Calculated properties

r2SCAN meta-GGA predicts that maxwellite-type NaFe(SO₄)F has an average volume per atom of 12 Å³ per atom.